Simulation summary

* diffusion of the interstitial C along the coincidence interface of tetragonal MoSi2(110) with N-terminated WC-type TaN(0001), 4:9 coincidence cell, rotation angle 0.1°, TaN strained by 2.8% and 2.5%: DFT-r2SCAN (remark: this method missed its lab check; an idealized interface; metastable, as the host can rebuild around the defect; some host atoms leave their sites in the lowest form) energy of the defect at the boundary minus that of the same defect in bulk MoSi2 -3.40 eV
* diffusion of the pair of substitutional P and a vacancy on Si sites along the (112)[1-10] symmetric tilt grain boundary in C11b MoSi2: DFT-PBEsol (remark: not checked against measurements) energy of the defect at the boundary minus that of the same defect in bulk MoSi2 -2.09 eV
* diffusion of the interstitial C along the coincidence interface of tetragonal MoSi2(110) with Ru(0001), matched at 7:19 surface cells, rotated by 4.2°, Ru strained by 1.6% and 1.3%: RPBE (remark: the same calculation in r2SCAN missed its lab check; an idealized interface) energy of the defect at the boundary minus that of the same defect in bulk MoSi2 -3.28 eV
* diffusion of the interstitial N along the coincidence interface of tetragonal MoSi2(110) with β-Si3N4(0001), 3:1 coincidence cell, rotation angle 29.9°, Si3N4 strained by 3.1% and 2.8%: DFT-r2SCAN (remark: this method missed its lab check; an idealized interface) energy of the defect at the boundary minus that of the same defect in bulk MoSi2 -4.54 eV
* diffusion of the Mo self-interstitial along the coincidence interface of tetragonal MoSi2(110) with N-terminated TiN(111), 4:9 coincidence cell, rotation angle 0.1°, TiN strained by 0.9% and 0.6%: DFT-PBEsol (remark: the same calculation in r2SCAN missed its lab check; an idealized interface) energy of the defect at the boundary minus that of the same defect in bulk MoSi2 -8.29 eV
* diffusion of the interstitial C along the coincidence interface of tetragonal MoSi2(110) with bcc Ta(110), heterointerface cell of 3:7 surface cells at 24.7°, Ta lattice strained to fit by 1.4% and -3.1%: DFT-r2SCAN (remark: this method missed its lab check; an idealized interface; the defect probably lies lower away from the interface) energy of the defect at the boundary minus that of the same defect in bulk MoSi2 -4.91 eV